{"formula": "InGa4P2As3", "sg": "R3m, rhombohedral", "case": "at 4 GPa", "xc": "DFT-HSE06", "volume strain εV [%]": -4.748}